DFT-r2SCAN run on MgTaN2 (I4_1/amd) finished: G = 192 GPa, Young's modulus = 464 GPa
DFT-r2SCAN run on CsBC7 (Pmmm) finished: ΔE_f = -0.14 eV/atom
r²SCAN+rVV10 run on Y2MgTe4 (Fd-3m) finished: theoretical density = 4.86 g cm⁻³, energy relative to competing phases = 11 meV atom⁻¹, energy of cohesion = 4.40 eV/atom
DFT-HSE06 run on YBi3O6 (R3c) finished: computed smallest direct band-gap energy E_g,dir = 3.63 eV
DFT-r2SCAN run on InTaF6 (P2/c) finished: ΔE_f = -3.14 eV/atom
DFT-r2SCAN run on GaZr4Se4S4 (F-43m) finished: magnetic moment = 0.00 μB/atom
DFT-r2SCAN run on Ba3O2(O2) (P6_3/mmc) finished: atomic volume = 23.1 Å³/atom
DFT-r2SCAN run on barium ruthenate (P321) finished: ΔE_f = -2.03 eV/atom
r²SCAN+rVV10 run on Cd4SiS4Cl4 (F-43m) finished: atomic volume = 22.2 Å³/atom
the RPA on two polymorphs (on r²SCAN's orbitals) run on ruthenium(IV) oxide (Pbcn) finished: RPA energy relative to the other polymorph = 30 meV atom⁻¹
DFT-r2SCAN run on Nb2FeB2 (P4/mbm), interstitial O finished: binding energy E_b of one inserted O atom = 1.81 eV, V(host + one O atom) − V(host) = 4.2 Å³, net spin moment change of the simulation cell after inserting one oxygen atom = 0.52 μ_B
r²SCAN+rVV10 run on Ni23Ge6Se4 (C222) finished: ΔE_f = -0.24 eV/atom
DFT-r2SCAN run on VSbO5 (P4_12_12), neutral O vacancy defect finished: vacancy-induced change in total magnetic moment = 0.00 μ_B
DFT-r2SCAN run on K2BiNbO6 (P23) finished: bulk modulus B = 75 GPa
DFT-r2SCAN run on platinum ditelluride (Pnnm) finished: magnetic moment = 0.00 μB/atom
DFT-r2SCAN run on InAs3O9 (Cc), (110) surface (remark: may be polar) finished: surface energy = 0.79 J m-2
DFT-HSE06 run on PtSb2(PO4)2(P2O7)2 (R-3) finished: computed smallest direct band-gap energy E_g,dir = 2.62 eV, computed band-gap energy (incl. SOC) = 2.60 eV
DFT-r2SCAN run on GdZr6MoO16 (C2) finished: atomic volume = 11.5 Å³/atom
DFT-r2SCAN run on LiZr3C2O2 (R-3m) finished: atomic volume = 12.0 Å³/atom
r²SCAN+rVV10 run on CsNb2Sb2 (P-3m1) finished: G = 12 GPa, Young's modulus = 33 GPa
a fit to the RPA's screening (on r²SCAN's bands) run on Li3Cu2Al5S10 (P2_1) finished: range-separation parameter μ = 1.24 Å⁻¹
DFT-r2SCAN run on SrZn3Te4 (I-42m) finished: G = 8 GPa, Young's modulus = 23 GPa
DFT-r2SCAN run on Cu3Mg8SbO12 (P-31m) finished: magnetic moment = 0.00 μB/atom
HSE06+D3 run on LiCuMgGeS4 (I-4) finished: magnetic moment = 0.00 μB/atom
DFT-r2SCAN run on Ag4Hg3Sn2Se9 (P1) finished: r2SCAN electronic dielectric constant = 9.30
DFT-r2SCAN run on Hf3Ge2 (Cmmm) finished: theoretical density = 11.70 g cm⁻³, energy of cohesion = 5.84 eV/atom, D(E_F) = 0.422 per eV per atom
DFT-r2SCAN run on Sc2GaAlTe6 (P2_1/m) finished: G = 15 GPa, Young's modulus = 37 GPa
DFT-r2SCAN run on ReRuAlSi2 (I4mm) finished: theoretical density = 9.36 g cm⁻³, energy relative to competing phases = -11 meV atom⁻¹, energy of cohesion = 5.96 eV/atom, D(E_F) = 0.06 per eV per atom
r²SCAN+rVV10 run on MgZnP2Se6 (P2_1) finished: G = 18 GPa, Young's modulus = 44 GPa
r²SCAN+rVV10 run on Nb3Ge5As (13-1) (C2) finished: surface energy = 1.54 J m-2
DFT-r2SCAN run on SrCa2SiO5 (R3m) finished: atomic volume = 14.4 Å³/atom
DFT-r2SCAN run on Cu2GaAlS4 (I-4) finished: magnetic moment = 0.00 μB/atom